{"compound": "Ca2Sn3O8", "space_group": "C2/m", "system": "+2% uniaxial strain along [010], other dimensions held", "method": "DFT (PBEsol)", "strain-induced change in total energy [meV/atom]": 3.756, "axial stress under uniaxial loading (tensile positive) [GPa]": 4.285}
{"compound": "ordered GaP₀.₅Sb₀.₅", "space_group": "R3m, No. 160", "system": "-1.2% equibiaxial strain in (0001)", "method": "DFT (PBEsol)", "strain-induced change in total energy [meV/atom]": 3.157, "mean in-plane stress (negative in compression) [GPa]": -1.777}
{"compound": "ordered Cd₀.₂₅Hg₀.₂₅Zn₀.₅Se", "space_group": "Cm, No. 8", "system": "ε = +2% along [100], all other strain components zero", "method": "DFT (r2SCAN)", "strain-induced change in total energy [meV/atom]": 2.806, "axial stress under uniaxial loading (tensile positive) [GPa]": 1.714}
{"compound": "rutile GeO2", "space_group": "P42/mnm", "system": "+4.5% shear strain between [001] and [110]", "method": "SevenNet-l3i5+D3(BJ) (machine-learned potential)", "strain-induced change in total energy [meV/atom]": 8.287, "shearing stress [GPa]": 6.187}
{"compound": "RuAl₂", "space_group": "I4/mmm, No. 139", "system": "uniaxial strain ε = -0.75% along [110]", "method": "hybrid DFT (HSE06)", "strain-induced change in total energy [meV/atom]": 0.795, "axial stress under uniaxial loading (tensile positive) [GPa]": -2.501}
{"compound": "Zr₃SSe₅", "space_group": "P3m1, No. 156", "system": "+1% equibiaxial strain in (0001)", "method": "rVV10", "strain-induced change in total energy [meV/atom]": 2.024, "mean in-plane stress (negative in compression) [GPa]": 1.249}
{"compound": "C15 TiCr₂", "system": "-3% equibiaxial strain in (001)", "method": "MACE-MPA-0 (machine-learned potential)", "strain-induced change in total energy [meV/atom]": 12.23, "mean in-plane stress (negative in compression) [GPa]": -5.362}
{"compound": "CsRbAuF6", "space_group": "Cm", "system": "+3% biaxial strain in the (010) plane, other dimensions held", "method": "DFT (PBEsol)", "strain-induced change in total energy [meV/atom]": 3.785, "mean in-plane stress (negative in compression) [GPa]": 0.947}
{"compound": "chalcopyrite ZnGeN₂", "system": "-0.5% equibiaxial strain in (001)", "method": "DFT-LDA", "strain-induced change in total energy [meV/atom]": 0.421, "mean in-plane stress (negative in compression) [GPa]": -1.220}
{"compound": "AgInTe₂O₈", "space_group": "C2/m, No. 12", "system": "+3% equibiaxial strain in (001)", "method": "DFT (PBEsol)", "remark": "doubtful: it relaxed to a cell whose proportions differ from the given one's by over 8%", "strain-induced change in total energy [meV/atom]": 6.366, "mean in-plane stress (negative in compression) [GPa]": 2.160}
{"compound": "Pd₂In₃", "space_group": "P3̄m1, No. 164", "system": "-2.4% biaxial strain parallel to (0001), zero out-of-plane strain", "method": "HSE03", "remark": "doubtful: the k-mesh, or the interpolation on it, may be too coarse", "strain-induced change in total energy [meV/atom]": 16.50, "mean in-plane stress (negative in compression) [GPa]": -5.901}
{"compound": "Cu₂ZnSnS₄", "space_group": "I4̄2m, No. 121", "system": "ε = +3% along [100], all other strain components zero", "method": "DFT-LDA", "strain-induced change in total energy [meV/atom]": 5.700, "axial stress under uniaxial loading (tensile positive) [GPa]": 3.194}